Calculated properties

compound, symmetry, system, theory, calculated band gap [eV]
K2HOCl, P2_1/m, "(010) surface plane, 8.3-Å-thick slab", WC, 3.97